Computed values

At the r2SCAN+rVV10 level, Pm-3m LuPd(110) on C2/c VS4(11-1) shows a shortest distance across of 2.36 Å and an interface dipole of -1.09 eV.
At the r2SCAN+rVV10 level, P4/mmm TiAl(101) on Pnma ScAlO3(100) shows a shortest distance across of 1.95 Å and an interface dipole of 1.08 eV.
According to r2SCAN+rVV10, GdAlO3(110) covered by Au(111) has a shortest distance across of 2.36 Å and an interface dipole of 1.13 eV.
According to r2SCAN+rVV10, Sb2Se3(101) covered by Ti2AlN(0001) has a shortest distance across of 2.39 Å and an interface dipole of -0.40 eV.
According to r2SCAN+rVV10, La2SiO5(010) covered by Pt3Si(110) has a shortest distance across of 1.68 Å and an interface dipole of 1.66 eV.
According to r2SCAN+rVV10, I222 Ag2BaSnSe4(001) on Fd-3m Ca2Ta2O7(100) has a shortest distance across of 2.09 Å and an interface dipole of 0.26 eV.
According to r2SCAN+rVV10, RuSi(110) covered by Cu15Si4(110) has a shortest distance across of 2.21 Å and an interface dipole of -0.75 eV.
According to r2SCAN+rVV10, Pm-3m PrCd(100) on P63mc PbI2(0001) [4H polytype] has a shortest distance across of 3.26 Å and an interface dipole of -1.51 eV.
At the r2SCAN+rVV10 level, Si(100) covered by tetragonal BaTiO3(100) shows a shortest distance across of 1.67 Å.
At the r2SCAN+rVV10 level, cubic CdS(110) covered by RuAl(110) shows a shortest distance across of 2.34 Å and an interface dipole of 0.30 eV.
According to r2SCAN+rVV10, PdS2(001) covered by Re(0001) has a shortest distance across of 2.32 Å and an interface dipole of 0.06 eV.
According to r2SCAN+rVV10, K2S3(110) covered by AcH2(111) has a shortest distance across of 2.80 Å and an interface dipole of -0.26 eV.